Calculations on an atomically thin sheet of ordered Hf0.5Zr0.5Se2 (space group P21/m) (1-layer) with HSE06@PBE yield an ionization potential of 5.91 eV.

Calculations on an atomically thin sheet of rhombohedral bismuth triiodide (space group R-3) (1-layer) with PBE+D3(BJ) yield a cleavage energy of 0.21 J/m².

With PBE, we obtain for NiAs-type PtSn a density of states within about 0.4 eV of the Fermi level of 0.403 states/eV per atom.

With PBE0, we obtain for In2Al2As3P (space group Fmm2) a calculated widest gap near the Fermi level of 2.314 eV and a calculated gap between filled and empty levels of 2.314 eV.

Calculations on AlVC2 (space group R3m) with PBEsol yield a formation energy of 0.21 eV per atom.

Calculations on Si3GeSn2 (space group Imm2) with MACE-MPA-0 (machine-learned potential) yield a shear modulus (Hill average) of 26.70 GPa, a Young's modulus (Hill average) of 70.59 GPa, a Poisson's ratio (Hill average) of 0.322, a Vickers hardness (empirical estimate) of 4.032 GPa, a longitudinal speed of sound in a polycrystal of 4.863 km/s and a transverse speed of sound in a polycrystal of 2.493 km/s.

With revPBE+D3(BJ), we obtain for a neutral As-on-P antisite in In2PAs (space group P-4m2) (32-atom cell, from the pure elements) (remark: doubtful: it includes the strain energy of another functional's geometry) a formation energy of 0.08 eV.

With r2SCAN, we obtain for the neutral point defect S_Se (site 3 of 3) in Cd8S4Se3Te (space group Pm) (32-atom supercell) a calculated widest gap near the Fermi level of 0.575 eV and a calculated gap between filled and empty levels of 0.575 eV.

With LDA, we obtain for ordered HfSe1.5S0.5 (space group Cm) (remark: doubtful: the gap is so narrow that the bands may be inverted) a hole mass (harmonic mean over directions) of 0.301 m_e.

With PBEsol, we obtain for WMoSe3Te (space group P3m1) a calculated widest gap near the Fermi level of 0.615 eV and a calculated gap between filled and empty levels of 0.615 eV.

With PBE, we obtain for Fe3CoNi2 (space group C2/m) a net magnetic moment of 1.76 μB per atom.

Calculations on the point defect In_Hg in HgZnSeTe (space group R3m) (sublattice concentration 1/7) with r2SCAN (remark: doubtful) yield a substitution energy of -0.33 eV.

Calculations on the neutral point defect Hg_Zn (site 1 of 3) in MgHgZn3S5 (space group Cm) (30-atom host supercell, chemical potentials taken from the elemental phases) with PBEsol yield a formation energy of 1.26 eV.

With r2SCAN+D3(BJ)-ATM, we obtain for the point defect Te_Br in ordered KCl0.75Br0.25 (space group R-3m) (sublattice concentration 1/4) a net spin moment of the cell of 1 μB and a largest spin moment on one atom of 0.625 μB.

With PBEsol, we obtain for the neutral point defect N_C in Ta2Nb2CN3 (space group P3m1) (32-atom host supercell, chemical potentials taken from the elemental phases) (remark: doubtful: it includes the strain energy of another functional's geometry) a formation energy of -1.31 eV.

Calculations on a (11-20)-oriented surface of R8 germanium (d_slab = 17.3 Å, hydrogen termination) with PBEsol yield a distance between the film's outermost nuclei other than H of 16.70 Å and a shortest distance between two atoms other than H of 2.408 Å.